With DFT-PBE, we obtain for Sc<sub>2</sub>Fe<sub>3</sub>CrSi<sub>4</sub> in Pma2, orthorhombic a magnetic moment of 0.2 μ_B/atom.